{"formula": "ordered Mg0.5Zn0.5O", "sg": "No. 166", "xc": "MACE-MPA-0 (machine-learned potential)", "total-energy difference E − E_P4/mmm [meV atom⁻¹]": 8.24}